Simulation summary

HSE06 on r2SCAN+rVV10 geometries run on a free-standing (101) film of 8 cation layers cut from polar orthorhombic (Pca21) HfO2, polar axis c, with 1 × (F⁻ added on the positive face and H⁺ added on the negative face) per 36 Å² cell (remark: not checked against measurements; sensitive to the arrangement of H) finished: vacuum level step across the film (positive-polarization side minus negative-polarization side) = 0.99 eV, ionisation potential shift relative to the clean slab (measured from the bulk valence band maximum, averaged over the two faces) = -0.19 eV